Simulation summary

mBEEF gives monoclinic CuIrPt2Ni4Al8 in C2/m (remark: doubtful: it includes the strain energy of another functional's geometry) an alloy formation enthalpy from the R-3m parent compounds IrPtNi2Al4 and CuPtNi2Al4 of 1.366 meV/atom.